First-principles data

Cs2F6HgSi (Fm-3m) was studied in DFT (r2SCAN), where its atomic volume equals 20.4 Å3/atom.
Within DFT (r2SCAN), La2Mn3O3P3Y (Pmmn) is found to have an atomic volume of 17.6 Å3/atom.